Relaxed structures from a DFT study of CH3CCH3 adsorbed on Al/Cu-terminated η2-CuAl(001) (axes b < c < a)

They can include metastable forms and reference structures, such as a clean host or a free molecule. Learned potentials proposed many of the starting structures, and made any amorphous part.

A slab (Al60C3Cu55H6), relaxed in rev-vdW-DF2 with the first 80 atoms held:
124
Lattice="11.861 0 0 -5.7262 10.3872 0 0 0 27.5" pbc="T T F"
Al 3.222 1.439 6
Cu 5.719 1.651 6.026
Al -0.295 3.516 6
Cu 2.202 3.728 6.026
Al 8.048 5.594 6
Cu -1.315 5.806 6.026
Al 4.531 7.671 6
Cu 7.028 7.883 6.026
Al 1.013 9.749 6
Cu 3.511 9.961 6.026
Al 8.217 1.863 6.053
Al 4.699 3.94 6.053
Al 1.182 6.018 6.053
Al -2.335 8.095 6.053
Al 6.008 10.173 6.053
Cu 1.074 1.818 7.314
Cu 9.417 3.895 7.314
Cu 5.9 5.973 7.314
Cu 2.382 8.05 7.314
Cu -1.135 10.128 7.314
Cu 10.333 1.429 7.399
Cu 6.815 3.507 7.399
Cu 3.298 5.584 7.399
Cu -0.219 7.662 7.399
Cu -3.737 9.739 7.399
Al 5.745 1.694 8.638
Al 2.228 3.772 8.638
Al -1.29 5.849 8.638
Al 7.054 7.926 8.638
Al 3.536 10.004 8.638
Al 2.954 0.985 8.86
Al -0.563 3.063 8.86
Al 7.78 5.14 8.86
Al 4.263 7.217 8.86
Al 0.745 9.295 8.86
Al 0.163 0.276 9.083
Al 8.507 2.353 9.083
Al 4.989 4.431 9.083
Al 1.472 6.508 9.083
Al -2.046 8.586 9.083
Cu 7.436 0.541 10.321
Cu 3.919 2.618 10.321
Cu 0.401 4.696 10.321
Cu -3.116 6.773 10.321
Cu 5.227 8.851 10.321
Cu 4.834 0.152 10.406
Cu 1.317 2.229 10.406
Cu -2.201 4.307 10.406
Cu 6.143 6.384 10.406
Cu 2.625 8.462 10.406
Al 9.552 0.107 11.668
Cu 0.189 0.319 11.694
Al 2.686 0.531 11.72
Al 6.035 2.185 11.668
Cu 8.532 2.397 11.694
Al -0.832 2.608 11.72
Al 2.517 4.262 11.668
Cu 5.015 4.474 11.694
Al 7.512 4.686 11.72
Al -1 6.34 11.668
Cu 1.497 6.551 11.694
Al 3.995 6.763 11.72
Al -4.518 8.417 11.668
Cu -2.02 8.629 11.694
Al 0.477 8.841 11.72
Cu 7.404 0.486 12.982
Cu 3.886 2.564 12.982
Cu 0.369 4.641 12.982
Cu -3.148 6.718 12.982
Cu 5.195 8.796 12.982
Cu 4.802 0.097 13.067
Cu 1.284 2.175 13.067
Cu -2.233 4.252 13.067
Cu 6.111 6.33 13.067
Cu 2.593 8.407 13.067
Al 0.214 0.362 14.305
Al 8.557 2.44 14.305
Al 5.04 4.517 14.305
Al 1.523 6.595 14.305
Al -1.995 8.672 14.305
Al 2.254 3.881 14.499
Al -1.254 5.923 14.537
Al 7.085 7.992 14.533
Al 3.572 10.074 14.533
Al 5.776 1.67 14.613
Al 2.933 1.016 14.702
Al 7.812 5.202 14.713
Al -0.538 3.109 14.753
Al 4.289 7.249 14.779
Al 0.813 9.324 14.771
Cu 6.739 3.403 15.93
Cu 4.132 2.988 15.96
Cu 10.253 1.279 16.071
Cu 3.275 5.388 16.142
Cu -0.306 7.544 16.087
Cu -3.822 9.587 16.066
Cu 0.656 5.14 16.169
Cu -2.864 7.224 16.181
Cu 5.474 9.249 16.19
Cu 7.66 1.026 16.254
Al 0.589 0.975 17.119
Al 8.91 3.069 17.085
Al 1.893 7.22 17.112
Al -1.596 9.377 17.128
Cu 3.054 1.145 17.18
Al 2.022 3.378 17.244
Cu 7.851 5.272 17.188
Cu -0.47 3.214 17.253
Al -1.533 5.462 17.298
Cu 4.348 7.282 17.305
Al 6.758 7.413 17.264
Cu 0.818 9.526 17.287
Al 3.299 9.605 17.306
Al 5.344 4.698 17.624
Al 5.544 1.699 17.665
C 5.465 3.223 19.086
H 7.658 3.386 19.352
H 3.297 3.039 19.494
C 6.727 3.31 19.946
C 4.263 3.137 20.025
H 6.831 2.422 20.599
H 6.71 4.195 20.61
H 4.333 2.267 20.707
H 4.189 4.038 20.664

A slab (Al60C3Cu55H6), relaxed in rev-vdW-DF2 with the first 80 atoms held:
124
Lattice="11.861 0 0 -5.7262 10.3872 0 0 0 27.5" pbc="T T F"
Al 3.222 1.439 6
Cu 5.719 1.651 6.026
Al -0.295 3.516 6
Cu 2.202 3.728 6.026
Al 8.048 5.594 6
Cu -1.315 5.806 6.026
Al 4.531 7.671 6
Cu 7.028 7.883 6.026
Al 1.013 9.749 6
Cu 3.511 9.961 6.026
Al 8.217 1.863 6.053
Al 4.699 3.94 6.053
Al 1.182 6.018 6.053
Al -2.335 8.095 6.053
Al 6.008 10.173 6.053
Cu 1.074 1.818 7.314
Cu 9.417 3.895 7.314
Cu 5.9 5.973 7.314
Cu 2.382 8.05 7.314
Cu -1.135 10.128 7.314
Cu 10.333 1.429 7.399
Cu 6.815 3.507 7.399
Cu 3.298 5.584 7.399
Cu -0.219 7.662 7.399
Cu -3.737 9.739 7.399
Al 5.745 1.694 8.638
Al 2.228 3.772 8.638
Al -1.29 5.849 8.638
Al 7.054 7.926 8.638
Al 3.536 10.004 8.638
Al 2.954 0.985 8.86
Al -0.563 3.063 8.86
Al 7.78 5.14 8.86
Al 4.263 7.217 8.86
Al 0.745 9.295 8.86
Al 0.163 0.276 9.083
Al 8.507 2.353 9.083
Al 4.989 4.431 9.083
Al 1.472 6.508 9.083
Al -2.046 8.586 9.083
Cu 7.436 0.541 10.321
Cu 3.919 2.618 10.321
Cu 0.401 4.696 10.321
Cu -3.116 6.773 10.321
Cu 5.227 8.851 10.321
Cu 4.834 0.152 10.406
Cu 1.317 2.229 10.406
Cu -2.201 4.307 10.406
Cu 6.143 6.384 10.406
Cu 2.625 8.462 10.406
Al 9.552 0.107 11.668
Cu 0.189 0.319 11.694
Al 2.686 0.531 11.72
Al 6.035 2.185 11.668
Cu 8.532 2.397 11.694
Al -0.832 2.608 11.72
Al 2.517 4.262 11.668
Cu 5.015 4.474 11.694
Al 7.512 4.686 11.72
Al -1 6.34 11.668
Cu 1.497 6.551 11.694
Al 3.995 6.763 11.72
Al -4.518 8.417 11.668
Cu -2.02 8.629 11.694
Al 0.477 8.841 11.72
Cu 7.404 0.486 12.982
Cu 3.886 2.564 12.982
Cu 0.369 4.641 12.982
Cu -3.148 6.718 12.982
Cu 5.195 8.796 12.982
Cu 4.802 0.097 13.067
Cu 1.284 2.175 13.067
Cu -2.233 4.252 13.067
Cu 6.111 6.33 13.067
Cu 2.593 8.407 13.067
Al 0.214 0.362 14.305
Al 8.557 2.44 14.305
Al 5.04 4.517 14.305
Al 1.523 6.595 14.305
Al -1.995 8.672 14.305
Al 5.787 1.755 14.526
Al 2.299 3.85 14.488
Al 7.099 8.003 14.527
Al 3.58 10.074 14.538
Al -1.297 5.864 14.611
Al 7.763 5.202 14.729
Al 2.976 1.045 14.756
Al -0.483 3.109 14.843
Al 4.291 7.27 14.756
Al 0.776 9.339 14.763
Cu 10.265 1.298 16.085
Cu 6.73 3.36 16.059
Cu 0.643 5.11 16.056
Cu 3.219 5.439 16.08
Cu -0.297 7.502 16.098
Cu -3.823 9.614 16.073
Cu 7.707 0.983 16.185
Cu 4.186 3.052 16.167
Cu -2.84 7.225 16.195
Cu 5.493 9.286 16.18
Al 8.977 3.133 17.049
Al 5.434 5.15 17.11
Al 1.899 7.216 17.117
Al -1.619 9.313 17.119
Al 0.572 1.003 17.164
Al 1.995 3.387 17.232
Cu 7.899 5.298 17.21
Cu 3.045 1.148 17.259
Al 5.523 1.312 17.306
Cu 4.362 7.371 17.263
Al 6.845 7.536 17.311
Cu 0.845 9.452 17.267
Al 3.317 9.621 17.317
Cu -0.438 3.261 17.473
Al -1.482 5.588 17.589
C -0.742 4.586 19.118
H 1.267 5.495 19.166
H 9.171 3.721 19.692
C 0.521 5.028 19.835
C -1.706 3.979 20.125
H 1.028 4.188 20.348
H -1.294 3.058 20.579
H 0.277 5.77 20.62
H -1.895 4.685 20.957
